According to r2SCAN, Cu4PtPd in F-43m, #216 has a palladium electric field gradient (Vzz) of 0.00 ×10²¹ V/m², a platinum electric field gradient (Vzz) of 0.00 ×10²¹ V/m², a copper electric field gradient (Vzz) of 1.45 ×10²¹ V/m², a ηQ(Cu) of 0.00, a Cu quadrupolar coupling magnitude of 7.71 MHz and a highest nuclear quadrupole resonance frequency of copper of 3.85 MHz.